Simulation summary

At the BLYP level, the (100) surface of TiMnO4 (I-4m2) (7.4 Å film) (remark: doubtful: it includes the strain energy of another functional's geometry) shows a surface energy γ of 0.5 J m-2. According to r²SCAN, a neutral sulfur vacancy in hexagonal Zr5Sn3S (#193) (36-atom simulation cell) (remark: doubtful: the average over energy may be far from the value at the Fermi level itself, and can even change the other way) has a DOS near E_F (about ±0.4 eV) of 0.487 states/eV per atom. According to HSE, monoclinic Cu2ZnSnSeSTe2 (#8) has a calculated energy band gap of 0.4 eV. According to HSE, the (11-20) face of rhombohedral PdAu2 (#166) (d_slab = 7.1 Å) (remark: doubtful: it includes the strain energy of another functional's geometry) has a surface energy γ of 1.2 J m-2. At the DFT-LDA level, a substitutional zinc impurity at the thallium site in cubic NaTl2AlF6 (#225) (1 out of 8) (remark: doubtful: it includes the strain energy of another functional's geometry) shows an energy of substitution of 2.4 eV. According to r²SCAN+SOC, a neutral vanadium vacancy (next to 4 Ru and 4 V) in cubic V3Ru (#225) (32-atom simulation cell, Ru-rich chemical potentials) has a defect formation energy of 3.2 eV. At the vdW-DF3-opt2 level, D022 TiAl3 (I4/mmm) shows a DOS near E_F (about ±0.4 eV) of 0.460 states/eV per atom. According to HSE, the (010) surface of Ga4Se3Te3 (Cm) (8.1 Å film) has a valence band maximum below the vacuum level of 6.0 eV. According to PBEsol+DMFT, the (100) surface of Fe7Si (I4/mmm) (3.9 Å film) has a maximum PM-phase persistent d-shell moment of 2.338 μB and a max. instantaneous d moment of 2.643 μB. According to r²SCAN, tetragonal NbPt2 (#139) has a DOS near E_F (about ±0.2 eV) of 0.434 states/eV per atom and a mean carrier speed at the Fermi energy of 5.063 10⁵ m/s. At the GGA-PBEsol level, a substitutional lithium impurity at the platinum site in L1₂-ordered Pt3Ag (dopant: Li, 16.7%) shows a DOS near E_F (about ±0.4 eV) of 0.675 states/eV per atom. According to PBEsol+SOC, the (110) face of Heusler DyAg2In (d_slab = 4.9 Å) has a surface energy γ of 1.0 J m-2. At the GGA-PBEsol level, a substitutional bismuth impurity at the scandium site (site 2 of 2) in monoclinic Sc3Hf2ZrN6 (#12) (1 out of 12) shows an energy of substitution of 7.8 eV. At the GGA-PBEsol level, orthorhombic CaNi2O5 (#59) (remark: doubtful) shows a volume of 13 A^3/atom. At the r²SCAN level, monoclinic ZrTi5C6 (#12) shows a DOS near E_F (about ±0.4 eV) of 0.140 states/eV per atom. At the GGA-PBEsol level, trigonal CoPtNi2Si5 (#156) shows a DOS near E_F (about ±0.4 eV) of 0.384 states/eV per atom.